{"compound": "calcium indate", "space_group": "Fd-3m", "system": "La_Ca", "method": "r²SCAN with HSE06 band edges", "remark": "further charges may be stable", "(0/+1) defect level above the top of the valence band [eV]": 3.51, "(0/+1) defect level below the bottom of the conduction band [eV]": 0.05}
{"compound": "Ba2InGaO5", "space_group": "Imma", "system": "N on O's site, site 4c at 0.25 0.25 0.25, in the growth that favours it most", "method": "r²SCAN with HSE06 band edges", "defect formation enthalpy with the Fermi energy at midgap [eV]": 2.48}